Calculated properties

Compound; Symmetry; Case; Theory; Remark; Result; experiment
monoclinic InGa₂Te₃; C2/m, No. 12; -; HSE06+D3; -; cell volume per atom 32.6 A^3/atom; -
orthorhombic MgBeC₂N₄; C222, No. 21; -; RPA@r2SCAN; doubtful: it includes the strain energy of another functional's geometry; excess enthalpy over a mechanical mixture of I-4m2 BeCN₂ and I-4m2 MgCN₂ 4.113 meV per atom; -
MgSc₃Zn; -; (010) film, approximately 10 Å in thickness, {001}-oriented in the parent tetragonal frame, lutetium in place of the outermost scandium; r2SCAN; -; N(E) within ~0.2 eV of EF 0.796 states/eV per atom; -
trigonal CuPd₆AuSn₄; P-3m1, No. 164; -; PBEsol; without LO-TO splitting; ω_max(Γ) 189 cm^-1; -
perovskite YGaO₃; Pnma, No. 62; -; HSEsol; -; "calculated largest eigenvalue gap in the neighborhood of the Fermi level 5.747 eV; calculated energy gap between occupied and unoccupied states 5.747 eV"; -
BaIr2Sn2; Fddd; (010) surface, 11.5 Å film; PBEsol; -; N(E) within ~0.2 eV of EF 0.541 states/eV per atom; -
trigonal HfZr₃Se₆Te₂; P3m1, No. 156; sulfur substituting for selenium (S_Se) (site 2 of 6), site fraction 1/24; r2SCAN+D3(BJ); -; "length of lattice vector a 3.820 Å; lattice parameter c 25.36 Å; ⟨dNN⟩ (dopant site, 3-fold coordination) 2.536 Å; relative change in volume per atom -0.290 %"; -
CaMgAu2; -; (10-10) film, about 9 Å thick (on the ordered crystal's own axes), with Cu for the outermost Au; vdW-DF-C09; -; vacuum work function 2.59 eV; -
tetragonal Mn₄Al₃GaGe₄; I4mm, No. 107; -; SOGGA; -; total magnetic moment per atom 0.56 μB/atom; -
rhombohedral Ga₅Al₂P₇; R3m, No. 160; neutral missing phosphorus atom (v_P) (site 3 of 7), simulation box of 42 atoms; HSE06; doubtful; "calculated largest eigenvalue gap in the neighborhood of the Fermi level 0.890 eV; total spin magnetic moment of the cell 1 μB; maximum spin magnetic moment on a single atom 0.148 μB"; -
tetragonal MgY₄Ag₅; P4/mmm, No. 123; -; r2SCAN+D3(BJ)-ATM; -; N(E) within ~0.4 eV of EF 0.646 states/eV per atom; -
Ti3ZnN; P63/mmc; O substituting for N, 1 in 6; HSE06; -; N(E) within ~0.4 eV of EF 0.249 states/eV per atom; -
hexagonal Pd₂Sn; P-62m, No. 189; -; HSE06; -; calculated bandgap energy 0.00 eV; Pd2Sn (C37, Pnma): band gap = 0 eV (a metal, no gap)
orthorhombic yttrium orthotantalate (YTaO₄); Pmn2₁, No. 31; -; PBEsol; -; hole effective mass mh* harmonically averaged over directions 3.340 m_e; -
hexagonal Mg₃Ir₂RhSn₃; P-62m, No. 189; neutral interstitial rhodium (Rhᵢ), 27-atom cell, chemical potentials of the pure elements; SevenNet-0 (machine-learned potential); -; formation enthalpy 1.33 eV; -
cubic CsRbSnI₆; F-43m, No. 216; iron substituting for tin (Fe_Sn), site fraction 1/4; PBEsol+SOC; doubtful; total spin magnetic moment of the cell 4.054 μB; -